First-principles data

the reaction Ru(C2H5)Cp(CO)2* + O* → Ru(CH3CH)Cp(CO)2* + OH* on Ru(0001) precovered with 5.0 O per nm² (A = 1.59 nm²) was studied in r2SCAN+rVV10//rev-vdW-DF2 (remark: the same calculation in rev-vdW-DF2 missed its lab check on clean surfaces' barriers; the clean surface's cell may differ in width), where its coverage-induced shift of the transition-state energy from its clean-surface value, both relative to the gas phase equals 1.05 eV.
CO2(ads) → CO(ads) + O(ads) on tetragonal MoSi2(112) (Si termination, O precoverage 12.1 nm⁻²) (A = 1.24 nm²) was studied in RPBE//rev-vdW-DF2 (remark: the layer has a lower arrangement that the search missed; the barrier may be too high, as the path starts above the reactants' lowest state; the surface itself rearranges; the layer rearranges into a higher form than its reference, and a lower one may exist; may include a further rebuilding of the surface; it binds differently on the clean surface), where its coverage-induced shift of the transition-state energy from its clean-surface value, both relative to the gas phase equals 0.82 eV.
the elementary step Mo(CO)6* + O* ⟶ Mo(CO)5* + CO2* on O-precovered Mo(110) at 4.6 O per nm² (A = 1.75 nm²) was studied in optB88-vdW//rev-vdW-DF2 (remark: the same calculation in rev-vdW-DF2 missed its lab check on clean surfaces' barriers; the barrier may be too high, as the path starts above the reactants' lowest state; the clean surface's cell may differ in width), where its coverage-induced shift of the transition-state energy from its clean-surface value, both relative to the gas phase equals 0.92 eV.
Within RPBE//rev-vdW-DF2, Cl–H bond scission in adsorbed HCl on Rh(111) with a Cl precoverage of 4.0 × 10^14 cm⁻² (A = 1.01 nm²) (remark: the saddle is mainly another motion than the bond's breaking; the clean surface's value is doubtful) is found to have a coverage-induced shift of the transition-state energy from its clean-surface value, both relative to the gas phase of 0.18 eV.
Within r2SCAN+rVV10//rev-vdW-DF2, the reaction Cu(dmap)2* → Cu(dmap)* + dmap* on Al-terminated θ-CuAl2(001) precovered with 1.1 dmap per nm² (1.83 nm² cell, dmap: 1-dimethylamino-2-propoxide) (remark: the same calculation in rev-vdW-DF2 missed its lab check on clean surfaces' barriers; the surface itself rearranges; it binds differently on the clean surface) is found to have a coverage-induced shift of the transition-state energy from its clean-surface value, both relative to the gas phase of 0.59 eV.
the reaction Ir(EtCp)(chd)* → Ir(EtCp)* + chd* on Ir(111) precovered with 1.2 (EtCp) per nm² (1.61 nm² cell, chd: 1,3-cyclohexadiene) was studied in r2SCAN+rVV10//rev-vdW-DF2 (remark: the same calculation in rev-vdW-DF2 missed its lab check on clean surfaces' barriers; the clean surface's value is doubtful; it binds differently on the clean surface), where its coverage-induced shift of the transition-state energy from its clean-surface value, both relative to the gas phase equals 2.54 eV.
the reaction Ni(iPr-amd)2* → Ni(CH3CH(CH3)NC(CH3)NC(CH3)CH3)(iPr-amd)* + H* on Al/Ni-terminated NiAl(110) precovered with 21.9 Ni per nm² (1.64 nm² cell, iPr-amd: N,N'-diisopropylacetamidinate) was studied in r2SCAN+rVV10//rev-vdW-DF2 (remark: the same calculation in rev-vdW-DF2 missed its lab check on clean surfaces' barriers; the barrier may be far too high, as the path may not begin at the reactant's lowest pose; the surface itself rearranges; may include the slab's own magnetism; the clean surface was searched harder than the layer; it binds differently on the clean surface), where its coverage-induced shift of the transition-state energy from its clean-surface value, both relative to the gas phase equals -1.85 eV.
Within optB88-vdW//rev-vdW-DF2, the reaction Ti(N(CH3)2)4* → Ti(N(CH3)2)3* + N(CH3)2* on Si-terminated C54-TiSi2(111) precovered with 17.6 Ti per nm² (1.82 nm² cell) (remark: the same calculation in rev-vdW-DF2 missed its lab check on clean surfaces' barriers; the barrier may be too high, as the path starts above the reactants' lowest state; the program warned about an electronic state; the clean surface was searched harder than the layer; it binds differently on the clean surface) is found to have a coverage-induced shift of the transition-state energy from its clean-surface value, both relative to the gas phase of -1.34 eV.